| crystal | system | theory | remark | energy relative to N on the surface [eV] |
|---|---|---|---|---|
| atomic nitrogen occupying a subsurface interstice of silicon/titanium-terminated Ti5Si3(0001) | least tightly bound of 2 adsorbed N per cell (4.2 per nm²), incorporated at its most favorable site up to 2.15 Å into the slab, with the others kept on the surface | BEEF-vdW on rescaled rev-vdW-DF2 geometries | the same calculation in rev-vdW-DF2 missed its lab check on pure metals; reference state: metastable, as a structure with one of the layer's atoms under the surface lies lower | -2.38 |
| subsurface interstitial N under the stepped Ru(10-15) surface | the most weakly bound atom of an adsorbed layer of 4.9 N atoms/nm² (5 per cell), with the others left on the surface, most stable site up to 2.15 Å deep | r²SCAN+rVV10 on rescaled rev-vdW-DF2 geometries | the same calculation in rev-vdW-DF2 missed its lab check on pure metals | 1.29 |
| atomic nitrogen occupying a subsurface interstice of the stepped Mo(321) facet | least tightly bound of 3 adsorbed N per cell (5.4 per nm²), incorporated at its most favorable site up to 2.15 Å into the slab, with the others kept on the surface | BEEF-vdW on rescaled rev-vdW-DF2 geometries | the same calculation in rev-vdW-DF2 missed its lab check on pure metals | 1.30 |
| subsurface interstitial N under the Al-terminated γ-TiAl(110) surface | indices of the four-atom cell, the most weakly bound atom of an adsorbed layer of 4.4 N atoms/nm² (3 per cell), with the others left on the surface, most stable site up to 2.15 Å deep | rev-vdW-DF2 | this method missed its lab check on pure metals | -1.12 |
| atomic nitrogen occupying a subsurface interstice of the stepped Ir(211) facet | least tightly bound of 7 adsorbed N per cell (9.6 per nm²), incorporated at its most favorable site up to 2.15 Å into the slab, with the others kept on the surface | RPBE on rescaled rev-vdW-DF2 geometries | the same calculation in rev-vdW-DF2 missed its lab check on pure metals; reference state: metastable, as a structure with two adatoms bonded lies lower | 1.10 |
| subsurface interstitial N beneath the ferromagnetic Co(0001) surface | least tightly bound of 5 adsorbed N per cell (10.5 per nm²), incorporated at its most favorable site up to 2.15 Å into the slab, with the others kept on the surface | BEEF-vdW on rescaled rev-vdW-DF2 geometries | the same calculation in rev-vdW-DF2 missed its lab check on pure metals; metastable, as a structure with another adatom moved lies lower | -0.11 |
| subsurface interstitial N under the Cu(111) surface | the most weakly bound atom of an adsorbed layer of 9.9 N atoms/nm² (5 per cell), with the others left on the surface, most stable site up to 2.15 Å deep | r²SCAN+rVV10 on rescaled rev-vdW-DF2 geometries | the same calculation in rev-vdW-DF2 missed its lab check on pure metals; the layer reconstructs the surface, and other reconstructions may be lower; metastable, as a structure with a displaced host atom lies over 1 eV lower; reference state: metastable, as a structure with two adatoms bonded lies lower | -0.90 |
| atomic nitrogen occupying a subsurface interstice of cobalt/silicon-terminated CoSi(100) | 1.3 N nm⁻², minimum-energy subsurface site no deeper than 2.15 Å | r²SCAN+rVV10 on rescaled rev-vdW-DF2 geometries | the same calculation in rev-vdW-DF2 missed its lab check on pure metals; the slab may have a lower magnetic state | 1.75 |